First-principles data

The 119Sn Mössbauer spectrum of Ti2SnN (R3m) was studied in r2SCAN, where its Sn Mössbauer isomer shift with respect to CaSnO3 or SnO2 equals 1.99 mm/s, its Sn quadrupole splitting equals 2.20 mm/s, its principal EFG component Vzz at the Sn site equals -26.5 ×10²¹ V/m² and its ηQ(Sn) equals 0.00.